| formula | case | theory | Ru-Br distance [Å] | shortest Ru-C distance (center to ligand) [Å] | longest Ru-C distance (center to ligand) [Å] | smallest Br-Ru-C angle [degrees] | largest Br-Ru-C angle [degrees] | smallest C-Ru-C angle [degrees] |
|---|---|---|---|---|---|---|---|---|
| gaseous RuBr(CO)3 | name: bromotricarbonylruthenium | ωB97X-D3(BJ) | 2.479 | 1.883 | 1.972 | 87 | 180 | 93 |